{"compound": "Tl2PbHfS4", "space_group": "C2/c", "method": "sX-LDA", "computed largest energy gap near the Fermi level [eV]": 1.058, "computed E_LUMO − E_HOMO [eV]": 1.058}
{"compound": "K5PdAgO2", "space_group": "P4/mmm", "method": "HSE", "computed bandgap energy [eV]": 1.0}